crystal; system; theory; remark; result
bare β-Si3N4(0001); "C atom (in CHF; bonded to H and F, and to N of the surface) of reacted CHF3 (split into CHF (on N) and 2 × F (on Si)), coverage 0.67 per nm²"; r²SCAN+rVV10; "the surface is metastable, as it has a lower form; other products may be lower"; "length of the C–H bond 1.09 Å; length of the C–F bond 1.31 Å; d(C–N_surf) 1.27 Å; height above the topmost non-hydrogen atom of the adsorbate-free surface 0.9 Å"
amorphous HfO2 with 6.7 F atoms/nm²; "C atom (bonded to 3 H and Si; one of 2 alike) of intact adsorbed SiMe2(NMe2)2, θ = 0.84 nm⁻²"; r²SCAN+rVV10; "one small patch, and a learned potential made the glass; the surface is metastable, as it has a lower form"; "length of the C–H bond 1.09 Å; length of the C–Si bond 1.86 Å; height above the topmost non-hydrogen atom of the adsorbate-free surface 0.2 Å"